Computed values

* ordered ZnS$_{0.8}$Te$_{0.2}$ (R3m), at 1.5 GPa: DFT-HSE06 calculated band gap 1.2 eV
* TlSbTeO6 (P312), -2% biaxial strain in the (0001) plane: LMBJ calculated band gap 3.2 eV